Simulation summary

formula & space group & case & method & remark & smallest-magnitude principal value of the ⁸⁹Y hyperfine tensor [MHz] & ⁸⁹Y hyperfine A-tensor eigenvalue of second-largest magnitude [MHz] & ⁸⁹Y principal hyperfine coupling constant (largest in magnitude) [MHz] \\
\hline
zircon-type ZrSiO4 & - & nitrogen at the oxygen position paired with yttrium at the zirconium position (NO–YZr), charge 0, spin 1, about Cs symmetry, nucleus: Y with 7 O at 2.20 to 2.38 Å and 1 N at 2.69 Å, part of the defect, 2.69 Å from the atom with the most spin & DFT-HSE06 & the isotropic part lacks core polarization & -1.73 & 1.79 & 1.81 \\
cubic Y2O3 & Ia-3 & F on O's site next to a vacancy of Y, charge -1, spin 1/2, on the Y site with 6 O at a mean 2.28 Å, about C1 symmetry, nucleus: Y with 6 O at 2.23 to 2.32 Å, 2.3 Å from the atom with the most spin & DFT-HSE06 & this charge is never the stable one; the isotropic part lacks core polarization & 5.65 & 6.84 & 7.13 \\
rutile titanium dioxide & - & yttrium at the titanium position (YTi), charge 0, spin 1/2, about C1 symmetry, nucleus: Y with 6 O at 2.15 to 2.20 Å, part of the defect, 3.52 Å from the atom with the most spin & DFT-HSE06 & the isotropic part lacks core polarization & 0.15 & 0.28 & 0.38 \\